Compound, Symmetry, System, Functional, Nearest-neighbor Sn-Al distance (charge state 0) [Å], Sn dopant offset from the lattice site at q = 0 [Å], Nearest-neighbor Sn-Al distance (charge state -1) [Å], Sn dopant offset from the lattice site at q = -1 [Å]
Al2SbAs, "P-4m2, #115", "Sn-on-As substitution (Sn(As)), alloy with ordered site occupancies", hybrid DFT (HSE06), 2.61, 0.10, 2.59, 0.00